Calculated properties

Within HSE06, GdOI (P4/nmm) is found to have a computed 1L band gap of 4.59 eV.
Within r2SCAN, the (011) facet of syngenite (K$_2$Ca(SO$_4$)$_2$·H$_2$O) (H (out of H2O) termination above O, OH (out of H2O) and O) is found to have a γ$_{surf}$ of 0.25 J m⁻².
The (11-23) surface of Ca2Zr7O16 (R-3) (ending in 5 O over 3 O, from the bulk band edges) was studied in HSE06, where its ionisation energy equals 7.56 eV.
The (210) facet of barium bismuth oxide (BaBiO$_3$) (Pm$\bar{3}$m) (BiO (out of BiO$_2$) termination above BaO) was studied in r2SCAN, where its workfunction equals 3.10 eV.
Within r2SCAN, the (0001) facet of scandium indium sulfide (ScInS$_2$) (R$\bar{3}$m) (a half-occupied layer of In termination above S) is found to have a computed surface bandgap E$_g$ of 0.62 eV.
Within r2SCAN, the (10$\bar{1}$0) facet of NiLa$_6$Ge$_2$S$_{14}$ (P3) (S termination above S and La, from the bulk band edges) is found to have an EA of 4.23 eV.
A self-trapped electron in CaSeO4 (I41/a) was studied in r2SCAN, where its stabilisation energy of the self-trapped state equals 1.21 eV, its E$_c$ − E$_t$ equals 3.43 eV, its distortion energy E$_{dist}$ equals 2.22 eV and its barrier height for site-to-site hopping equals 0.81 eV.
The (10$\bar{1}$1) facet of barium manganese niobium oxide (Ba$_3$MnNb$_2$O$_9$) (P$\bar{3}$m1) (a half-occupied layer of MnO$_2$ termination above BaO, from the bulk band edges) was studied in r²SCAN+U, where its ionisation energy equals 4.06 eV.